Simulation summary

amorphous Si35Se65 was studied in r²SCAN+rVV10 (remark: a learned potential made the glass), where its specific heat capacity in the harmonic approximation at 100 K equals 0.225 J g⁻¹ K⁻¹, its specific heat capacity in the harmonic approximation at 150 K equals 0.283 J g⁻¹ K⁻¹, its specific heat capacity in the harmonic approximation at 200 K equals 0.321 J g⁻¹ K⁻¹, its specific heat capacity in the harmonic approximation at 250 K equals 0.345 J g⁻¹ K⁻¹, its specific heat capacity in the harmonic approximation at 300 K equals 0.361 J g⁻¹ K⁻¹ and its specific heat capacity in the harmonic approximation at 400 K equals 0.380 J g⁻¹ K⁻¹.
amorphous Ge35Si8S57 was studied in a learned potential, where its mass density (ρ) equals 2.975 g/cm^3, its total atom concentration equals 39.000 atoms/nm³ and its average number of nearest neighbors per atom equals 2.794.
Within HSE06, H incorporated on the O site (H_O) in a-Al-O-N (42.9 at.% O and 14.3 at.% N, balance Al) (averaged over sites) (remark: this method missed its lab check in oxides; a learned potential made the glass; only 1 of 6 sites gave a value) is found to have a vertical charge transition level above the VBM, charge -1 to 0 of 1.50 eV and a -1 → 0 charge transition level below the conduction band bottom, atoms fixed in the relaxed structure of charge state -1 of 3.17 eV.
Within r²SCAN, Zr0.73Mo0.14W0.13 metallic glass (remark: a learned potential made the glass) is found to have a mass density (ρ) of 8.134 g/cm^3, an average number of nearest neighbors per atom of 12.527, a mean bond length of 3.126 Å and a ΔE_form of 0.164 eV per atom.